isolated neutral La–La atom pair, lowest electronic state found, the interaction energy over the bare nuclei's repulsion
functional: scalar-relativistic r²SCAN
remark: not checked against measurements; r2SCAN's free La atom has a configuration that isn't the lowest in CCSD(T)
screening function at an interatomic distance of 1.2 Å: 0.00400
screening function at an interatomic distance of 1.3 Å: 0.00305
screening function at an interatomic distance of 1.4 Å: 0.00229
screening function at an interatomic distance of 1.5 Å: 0.00166
screening function at an interatomic distance of 1.6 Å: 0.00117
screening function at an interatomic distance of 1.8 Å: 0.000538

gas-phase dissociative electron attachment e⁻ + TiCl3(NHMe) → TiCl3 + NHMe⁻
functional: CCSD(T)//ωB97X-D3(BJ)
remark: not checked against measurements; some of this molecule's thresholds have a large triples correction
0 K thermochemical threshold energy: 3.06 eV

orthorhombic ordered Hf0.5Zr0.5O2 in Cmmm, #65, Au at the Hf position (Au_{Hf})
functional: HSE06
remark: a further charge may be stable
maximum stable charge state, q_max: 1 e
lowest charge state that is stable: -3 e

amorphous In-Ga-Zn oxide (In:Ga:Zn = 2:1:1), O atom (bonded to 4 In at 2.10 to 2.26 Å), defect-free, quenched sample 5
functional: LAK on r²SCAN geometries
remark: such values missed their lab check; a learned potential made the glass; the sign means little, as η is near 1
NQCC C_Q for ¹⁷O: -1.70 MHz

wurtzite GaN with 25% Sb on the cation sublattice, stress-free, one quasi-random Ga36Sb12N48 cell, single domain
functional: r²SCAN
remark: the same calculation in r2SCAN+rVV10 missed its lab check
piezoelectric coefficient d31: 1.8 pm/V
piezoelectric coefficient d15: -5.4 pm/V

gas-phase ion-pair formation e⁻ + CF2=CFCH=CH2 → C2F3⁻ + C2H3⁺ + e⁻, parent molecule: 1,1,2-trifluoro-1,3-butadiene
functional: ωB97M-V//ωB97X-D3(BJ)
remark: not checked against measurements
0 K thermochemical threshold energy: 11.40 eV

the aqueous reaction H2O + Sc(OH)2(OScF2(H2O))(H2O) → ScF2(OH)(H2O) + Sc(OH)3(H2O), undissociated molecules at 1 mol/L in pure water, no explicit solvent
functional: ωB97M-V/SMD//B3LYP-D4
remark: checked against only a few measurements
ΔG_rxn at 25 °C: 32.9 kJ/mol
change in electronic energy on reaction: 66.5 kJ/mol

an adlayer of atomic Si on Co(0001), 0.85 nm² cell
functional: RPBE//rev-vdW-DF2
remark: not checked against measurements; lies above a mixture of thinner and denser layers in rev-vdW-DF2
average formation energy per adsorbate at a coverage of 4.7 nm⁻², relative to gas-phase SiH4 and H2: -0.41 eV
average formation energy per adsorbate at a coverage of 7.1 nm⁻², relative to gas-phase SiH4 and H2: -0.48 eV
average formation energy per adsorbate at a coverage of 9.4 nm⁻², relative to gas-phase SiH4 and H2: -0.48 eV

H-covered 4H-SiC(000-1) with bilayer steps, apart from the reacting sites, reaction Si2H6(g) → SiH3* + SiH3* (dissociative adsorption; SiH3 goes to the C atom and SiH3 to the Si atom) at an atom of a step's edge and a top atom bonded to it (bare Si and bare C), 2.62 nm² cell
functional: HSE06-D3(BJ)//r²SCAN+rVV10
remark: r2SCAN+rVV10 missed its lab check on barriers
E_a from the adsorbed state: 0.01 eV
E_TS relative to separated reactants: -0.84 eV
energetic span of the reaction path (largest rise from any state to a later one): 0.01 eV

amorphous In-Ga-Zn oxide (In:Ga:Zn = 3:2:1), H that isn't a hydroxyl's at an O vacancy holding one H (charge 0; with one electron trapped on metals)
functional: LAK on r²SCAN geometries
remark: not checked against measurements; a learned potential made the glass; such forms are almost never the stable ones; most sites may ionize in a larger cell
mean ¹H Fermi contact hyperfine coupling across 7 sites: 93 MHz
lowest isotropic hyperfine constant of ¹H across 7 sites: 4 MHz
maximum isotropic ¹H hyperfine coupling constant over 7 sites: 281 MHz
1σ dispersion in the isotropic part of the ¹H hyperfine tensor over 7 sites: 91 MHz

gaseous GaCl2(OCH2CF3), name: dichloro(2,2,2-trifluoroethoxo)gallium
functional: ωB97M-V//ωB97X-D3(BJ)
remark: not checked against measurements
vertical ionisation energy (VIE): 11.22 eV
AIE: 10.31 eV
adiabatic electron affinity: 1.86 eV
first VDE of the corresponding monoanion: 3.59 eV

AlN, C–H defect pair (C_{N}–H_{i}), charge 0, Cs symmetry, atom: the defect's C, with 1 H and 4 Al as neighbours
functional: r²SCAN
largest wavenumber from the one-atom partial Hessian (rest of the lattice frozen): 1066 1/cm
single-atom vibrational frequency along the axis of intermediate stiffness with all other atoms frozen: 656 1/cm
Einstein wavenumber along the softest principal axis (all other atoms fixed): 623 1/cm

amorphous 3:1:2 indium-gallium-zinc oxide, O atom (bonded to 2 In, 1 Ga and 1 Zn; 2.48 Å from the defect) at interstitial H (charge +1; as a hydroxyl; nearest metals Zn at 2.2 Å, Ga at 2.5 Å, In at 2.6 Å, In at 2.9 Å and In at 2.9 Å)
functional: HSE06 on r²SCAN geometries
remark: such values missed their lab check; a learned potential made the glass
NQCC C_Q for ¹⁷O: 3.10 MHz

Si(111) surface with each topmost Si atom bonded to one F atom, etch step (*Si)2SiF2 + HCl(g) → (*Si)SiClF2 + *SiH (HCl breaking the Si-Si back bond; once the site has reacted with 1 F2), 1.15 nm² cell
functional: RPBE//r²SCAN+rVV10
remark: r2SCAN+rVV10 missed its lab check on barriers; an adsorbed atom starts beneath the surface
E_a (from the adsorbed state): 1.90 eV
TS energy relative to isolated reactants: 1.96 eV
overall E_a (max. rise from any state to a later state): 1.96 eV

Ru(0001) with one hcp-bound O atom per four top-layer Ru atoms (2×2 periodicity), surface Ru atom (bonded to O and 9 Ru, and to 2 C of the adsorbate; 0.9 Å below the adsorbate-free surface's top heavy atom) beside the adsorbed product of the step Ru(dmbd)(CO)3 → C9H9O3Ru* + H* (Ru(dmbd)(CO)3 dissociates at a C-H bond of one of the diene's methyls; dmbd = 2,3-dimethylbutadiene), coverage 0.99 per nm²
functional: RPBE ΔSCF on r²SCAN+rVV10 geometries
remark: its lab check passed, but had no case like this; the product may have lower forms
Ru 3d5/2 BE (vs. E_F, one-point calibration to experiment): 280.18 eV
E_B(Ru 3d5/2) − E_B(substrate Ru 3d5/2): 0.19 eV

GaN(10-10) surface with one OH on every surface Ga atom and one H on every surface N atom, etch step *Ga + *OH + HCl(g) → *Ga-Cl + H2O(g) (HCl turning OH into H2O), 0.99 nm² cell
functional: transition-state theory on HSE06-D3(BJ)//r²SCAN+rVV10
remark: not checked against measurements; a higher saddle may lie on the way; the products lie above the transition state; the saddle covers only a later part of the step
decadic logarithm of the rate coefficient in s⁻¹ for passage over the barrier from the path's initial configuration at 25 °C: 8.1
decadic logarithm of the rate coefficient in s⁻¹ for passage over the barrier from the path's initial configuration at 250 °C: 10.1
decadic logarithm of the rate coefficient in s⁻¹ for passage over the barrier from the path's initial configuration at 600 °C: 11.2

single In atom on unsupported 1H-phase MoTe2 monolayer with one Mo atom removed
functional: rev-vdW-DF2 on r²SCAN+rVV10 geometries
remark: the same calculation in r2SCAN+rVV10 missed its lab check
E_ads at the most favorable site, referenced to the isolated atom, positive for binding: 3.06 eV
transition-state energy for penetration relative to the free atom: -1.72 eV
most favourable site energy, adatom on the perfect sheet taken as zero: -1.90 eV
relative energy of the pass-through transition state (zero: adatom on pristine sheet): -0.56 eV

cleavage of CH2CH* into CH2* and CH* on IrSi(011) terminated by Si (axis convention b < a < c)
functional: RPBE//rev-vdW-DF2
energy barrier for the surface reaction from the adsorbed initial state: 1.63 eV

adsorbate-free Al (111) facet, N atom (bonded to 2 C and Hf; one of 2 alike) of intact adsorbed Hf(NMe2)4, coverage 0.91 per nm²
functional: PBEsol ΔSCF on r²SCAN+rVV10 geometries
remark: not checked against measurements; the hole is probably overscreened in this small cell; a charge-transfer final state, so the main line may lie higher
ΔBE(N 1s) vs. N bonded to 2 C and Hf in Hf(NMe2)4(g) after adding Φ of the adsorbate-free surface: -0.26 eV

clean NiSi(010) surface (indexed in Pnma with b as the shortest axis), C atom (bonded to 3 H and N; one of 3 alike) of intact adsorbed AlH3(NMe3), coverage 0.89 per nm²
functional: r²SCAN on r²SCAN+rVV10 geometries
remark: the thin slab distorts; the surface is metastable, as it has a lower form; at best metastable, as a reacted form is lower; the hole is probably overscreened in this small cell
final-state partial charge on C from Bader analysis, including the charge of the core hole: -0.82 e
number of electrons gained by the adsorbate on core-hole formation from Bader analysis, which overestimates the charge transfer: 0.67

bare (111) face of copper, SiH3(NSi2H6) adsorbed, 0.88 nm² cell, gas at 10 Pa
functional: transition-state theory on r²SCAN+rVV10
base-10 logarithm of the equilibrium fractional coverage of the intact adsorbate at 250 °C, without reactions: -1.5

Janus WSSe homobilayer with atomic sequence S-W-Se-Se-W-S and stacking sequence AbA BcB from bottom to top, sites lettered from the bottom, anions in capitals, doped by two symmetric gates, carriers at 300 K, atoms held fixed
functional: rev-vdW-DF2
remark: not checked against measurements
fraction of the added charge held by layer 1 from the bottom with the stack doped to 3×10¹³ holes per cm²: 0.46
fraction of the added charge held by layer 2 from the bottom with the stack doped to 3×10¹³ holes per cm²: 0.54
fraction of the added charge held by layer 1 from the bottom with the stack doped to 1×10¹³ holes per cm²: 0.45
fraction of the added charge held by layer 2 from the bottom with the stack doped to 1×10¹³ holes per cm²: 0.55
fraction of the added charge held by layer 1 from the bottom with the stack doped to 0.3×10¹³ holes per cm²: 0.45
fraction of the added charge held by layer 2 from the bottom with the stack doped to 0.3×10¹³ holes per cm²: 0.55

gaseous CFI, name: fluoroiodomethylene
functional: ωB97M-V//ωB97X-D3(BJ)
proportion of I 5p character in the vertically ionised molecular orbital: 44 %
proportion of C 2p character in the vertically ionised molecular orbital: 29 %
proportion of C 2s character in the vertically ionised molecular orbital: 16 %
proportion of F 2p character in the vertically ionised molecular orbital: 7 %
root-mean-square radius of the orbital emptied on vertical ionisation: 1.8 Å

atomic H adsorbed on Rh(111) precovered with 4.0 Cl per nm², 1.01 nm² cell
functional: r²SCAN+rVV10//rev-vdW-DF2
remark: the same calculation in rev-vdW-DF2 missed its lab check on clean surfaces; the slab's lower magnetic state isn't used
ΔE_form, H2(g) reference: -0.44 eV
adsorption energy penalty vs. the clean surface (positive = weaker binding): 0.20 eV

dissociative attachment process e + SnBrI3 → Br + SnI3⁻ in the gas phase
functional: CCSD(T)//ωB97X-D3(BJ)
remark: not checked against measurements
0 K thermochemical threshold energy: -1.04 eV

FeCl2(10-14) surface, top Fe atom (originally bonded to 5 Cl) carrying 2 acac (the surface has 2 Cl fewer), 1.50 nm² cell
functional: r²SCAN+rVV10
net Bader charge on the Fe atom: 1.45 e
combined Bader charge of the ligands: -1.36 e
outward displacement of the Fe atom: 0.43 Å
bond length from the Fe atom to its nearest bonded surface atom: 2.46 Å
remaining surface coordination of the Fe atom, ligands excluded: 3

tetragonal MoSi2 in I4/mmm, #139, unsupported (110) film with a thickness of 1.36 nm, made, 6 atomic layers
functional: r²SCAN
remark: not checked against measurements
formation energy per atom relative to the parent bulk crystal at 0 K: 0.282 eV/atom
energy relative to bulk, normalised to the nominal surface area (T = 0 K): 2.30 J/m^2

tetragonal SrTiO3, Al at the Ti position (Al_{Ti}), charge 0, spin 1/2, about C1 symmetry
functional: HSE06
remark: this charge is never the stable one; some of the distortion may be the host's own
net unpaired spin on all aluminum atoms combined: -0.01 electrons
net unpaired spin on all oxygen atoms combined: 1.06 electrons
net unpaired spin on all strontium atoms combined: -0.01 electrons
net unpaired spin on all titanium atoms combined: -0.04 electrons

rhombohedral Al5Mo in R-3c, #167, r2SCAN structure
functional: LAK
G/A (ballistic) across (0001): 0.374 ×10¹⁵ S/m²
G/A (ballistic) across (10-10): 0.345 ×10¹⁵ S/m²
G/A (ballistic) across (11-20): 0.341 ×10¹⁵ S/m²
G/A (ballistic) across (10-11): 0.346 ×10¹⁵ S/m²

Cl⁻ production by DEA to gas-phase SeCl4 with SeCl3 as the neutral fragment
functional: B2GP-PLYP-D3(BJ)//ωB97X-D3(BJ)
remark: not checked against measurements
0 K thermochemical threshold energy: -1.69 eV

amorphous InGaZnO4 (cooled at 3 K/ps), Zn atom (bonded to 4 O; to 5 O without the defect; 3.45 Å from the defect) at an O vacancy (charge +2; the missing O was bonded to 1 In, 1 Ga and 1 Zn; nearest metals Zn at 2.3 Å, Zn at 2.8 Å, Ga at 3.0 Å, Ga at 3.0 Å and In at 3.2 Å)
functional: HSE06 on r²SCAN geometries
remark: such values missed their lab check; a learned potential made the glass
C_Q (e²qQ/h) of ⁶⁷Zn: 18.5 MHz

gas-phase dissociative electron attachment e⁻ + MoMeF3 → MoMeF2⁻ + F
functional: B2GP-PLYP-D3(BJ)//ωB97X-D3(BJ)
remark: not checked against measurements
0 K thermochemical threshold energy: 4.04 eV